Simulation summary

w-BN, biaxially strained by +1.6% in the (11-20) plane, cell otherwise fixed
functional: GW (G0W0 from PBEsol)
calculated energy gap: 6.67 eV
lab value: unstrained BN (phase not stated): band gap = 6.4 eV (300 K, indirect)

xenotime YPO4 [I41/amd]
functional: GGA-PBE
lowest zone-centre optic mode frequency (negative when imaginary): 119.8 cm-1